DFT results

## CoSi (Pnma), (001) plane strained biaxially by +1.2%
SCAN results
theoretical bandgap energy: 0.00 eV

## Ga2Al2P3Sb (R3m), +4.5% shear strain between [0001] and [1-100]
RS-DDH results
theoretical bandgap energy: 0.74 eV